rVV10 run on MnTe in Fm-3m (remark: not the ground state) finished: density of states within about 0.2 eV of the Fermi level = 0.788 states/eV per atom, mean Fermi velocity = 4.600 10⁵ m/s, spin polarisation near the Fermi level = -31.70 %, largest spin moment on one atom = 4.028 μB [experiment: MnTe (NiAs type, P63/mmc): ordered moment 5 μB (for Mn)]
GGA-PBEsol run on AuAg3In2 in P-6m2, +1.2% biaxial strain in the (0001) plane finished: density of states within about 0.2 eV of the Fermi level = 0.223 states/eV per atom, energy relative to the unstrained cell = 3.436 meV/atom, mean in-plane stress, positive in tension = 2.619 GPa